Calculated properties

When TiC (P63/mmc) (at 2 GPa) is calculated with WC, the density of states within about 0.2 eV of the Fermi level is 0.258 states/eV per atom and the mean Fermi velocity is 4.327 10⁵ m/s.
We ran HSE on Mg2LaAs2 (P-3m1) (+4.5% biaxial strain in the (0001) plane) and found that its density of states within about 0.2 eV of the Fermi level is 0.358 states/eV per atom.
We ran HSE06+D3(BJ) on ordered InGaSe1.5Te1.5 (P2/m) and found that its density of states within about 0.2 eV of the Fermi level is 0.176 states/eV per atom.
We ran HSE on YGe (P63/mmc) (hexagonal wurtzite as starting point) and found that its density of states within about 0.2 eV of the Fermi level is 1.113 states/eV per atom and its mean Fermi velocity is 3.091 10⁵ m/s.
When Pd2NiSi4 (C2/m) is calculated with r²SCAN, the density of states within about 0.2 eV of the Fermi level is 0.323 states/eV per atom.
When AlAuCo (F-43m) is calculated with SOGGA (remark: not the ground state), the density of states within about 0.2 eV of the Fermi level is 1.752 states/eV per atom, the mean Fermi velocity is 1.796 10⁵ m/s, the spin polarisation near the Fermi level is -74.19 % and the largest spin moment on one atom is 1.422 μB.
We ran r²SCAN on CoRu4Zr5 (P4/mmm) (at 9 GPa) (remark: doubtful) and found that its density of states within about 0.2 eV of the Fermi level is 0.395 states/eV per atom.
We ran DFT-LDA on LiGe2 (R-3m) (+3% uniaxial strain along [0001], other dimensions held) and found that its density of states within about 0.2 eV of the Fermi level is 0.339 states/eV per atom, its mean Fermi velocity is 7.555 10⁵ m/s, its energy relative to the unstrained cell is 2.519 meV/atom and its uniaxial stress, positive in tension is 1.466 GPa.
When RhCo4Ga5 (P4/mmm) (-1% uniaxial strain along [001]) is calculated with GGA-PBEsol, the density of states within about 0.2 eV of the Fermi level is 0.493 states/eV per atom, the spin polarisation near the Fermi level is 21.43 %, the largest spin moment on one atom is 0.225 μB, the energy relative to the unstrained cell is 0.529 meV/atom and the uniaxial stress, positive in tension is -1.756 GPa.
When NiTe (I4/m) is calculated with r²SCAN+SOC, the density of states within about 0.2 eV of the Fermi level is 0.646 states/eV per atom.
When BiCuS (P1) is calculated with GGA-PBEsol, the density of states within about 0.2 eV of the Fermi level is 0.157 states/eV per atom.
We ran r²SCAN-L on CoRuMo (P63/mmc) (remark: doubtful: the average over energy may be far from the value at the Fermi level itself, and can even change the other way) and found that its density of states within about 0.2 eV of the Fermi level is 0.690 states/eV per atom.
When AgCu3V6 (Amm2) is calculated with GGA-PBEsol, the density of states within about 0.2 eV of the Fermi level is 0.786 states/eV per atom.
When CoPt4Ni3 (I4/mmm) is calculated with r²SCAN, the density of states within about 0.2 eV of the Fermi level is 0.975 states/eV per atom, the spin polarisation near the Fermi level is -61.95 % and the largest spin moment on one atom is 2.205 μB.
When TiTe3 (P21/m) ([100] axis strained by +3%, remaining dimensions unchanged) is calculated with rev-vdW-DF2, the density of states within about 0.2 eV of the Fermi level is 0.409 states/eV per atom and the uniaxial stress, positive in tension is 2.561 GPa.
When Ni5Fe2Cr (I4/mmm) is calculated with r²SCAN (remark: doubtful: it relaxed to a cell whose proportions differ from the given one's by over 8%), the density of states within about 0.2 eV of the Fermi level is 0.696 states/eV per atom, the spin polarisation near the Fermi level is -21.88 % and the largest spin moment on one atom is 3.158 μB.
We ran GGA-PBEsol on Y2LaB6 (R-3m) (biaxially strained by +3% in the (0001) plane) and found that its density of states within about 0.2 eV of the Fermi level is 0.417 states/eV per atom, its energy relative to the unstrained cell is 14.31 meV/atom and its mean in-plane stress, positive in tension is 5.376 GPa.
When PdLi2Sr (Cmcm) (in the SrMg2Pd lattice) is calculated with GGA-PBEsol, the density of states within about 0.2 eV of the Fermi level is 0.399 states/eV per atom.
We ran rMGGAC on CuRu2Hf (P4/mmm) (at 8 GPa) (remark: doubtful: the run may have ended in a false, metastable or unconverged electronic or spin state) and found that its density of states within about 0.2 eV of the Fermi level is 0.977 states/eV per atom and its mean Fermi velocity is 3.810 10⁵ m/s.
We ran r²SCAN on Sn2FeVMn4N2 (I4/mmm) (in the Mn4VFeGe2N2 lattice) and found that its density of states within about 0.2 eV of the Fermi level is 0.505 states/eV per atom, its spin polarisation near the Fermi level is -30.78 % and its largest spin moment on one atom is 1.931 μB.
We ran DFT-LDA on Ga2CoZr (Cmcm) and found that its density of states within about 0.2 eV of the Fermi level is 0.523 states/eV per atom.
When ordered Hf0.5Ti0.5Br3 (Fm-3m) is calculated with GGA-PBEsol (remark: not the ground state), the density of states within about 0.2 eV of the Fermi level is 0.596 states/eV per atom, the spin polarisation near the Fermi level is 82.17 %, the shear modulus (Hill average) is 21.03 GPa, the Young's modulus (Hill average) is 53.15 GPa, the elastic constant C11 is 92.33 GPa and the elastic constant C12 is 9.98 GPa.
We ran r²SCAN on Sn2NiZr6 (P-62m) (in the Zr6NiGa2 lattice) and found that its density of states within about 0.2 eV of the Fermi level is 0.804 states/eV per atom.
We ran vdW-DF2 on TaIr2 (Cmmm) and found that its density of states within about 0.2 eV of the Fermi level is 0.517 states/eV per atom.